Calculated properties

Crystal, Symmetry, Theory, Remark, top zone-centre optical mode [cm⁻¹]
trigonal NiAuCu₂Sn₄, P3m1, PBE, without LO-TO splitting, 236